Calculated properties

rev-vdW-DF2 predicts that MoWO$_{6}$ (space group P2$_{1}$/m) (ε$_{biax}$ = +3% in the (001) plane) has a distance from oxygen to the furthest atom in its first coordination sphere of 2.166 Å and a perpendicular strain ε$_{⊥}$ along the (001) normal of -4.141 %.
PBEsol predicts that Ti$_{2}$SiGe (space group Pmma) ((100) plane strained biaxially by +4.5%, remaining dimensions unchanged) has a density of states within about 0.2 eV of the Fermi energy of 0.468 states/eV per atom, an E(ε) − E(0) of 39.07 meV/atom and a half-trace of the in-plane stress tensor (compression negative) of 8.325 GPa.
RPBE gives GaAs (space group Fm-3m) (in the unit cell of InAs) a bulk modulus B of 22 GPa. As measured, unstrained GaAs (cubic, F-43m) has a bulk modulus of 75 GPa.
SevenNet-l3i5 (machine-learned potential) predicts that HfZrN2 (space group P4/mmm) (-1.5% uniaxial strain along [110]) has an E(ε) − E(0) of 3.798 meV/atom and a σ$_{uniaxial}$ (tensile > 0) of -6.930 GPa.